| Compound | Space group | Functional | Density of states N(E) averaged over approximately EF ± 0.2 eV [states/eV per atom] |
|---|---|---|---|
| HfZrIn | P4/nmm | HSE06 | 0.661 |